{"compound": "Al2BaON2", "space_group": "Pca2_1", "method": "r²SCAN+rVV10", "density [g/cm^3]": 4.59, "energy above the lowest-energy combination of other phases [meV per atom]": 126, "cohesive energy [eV atom⁻¹]": 5.63}
{"compound": "VLa2O5", "space_group": "Pnma", "method": "DFT-HSE06", "E_form [eV atom⁻¹]": -3.31}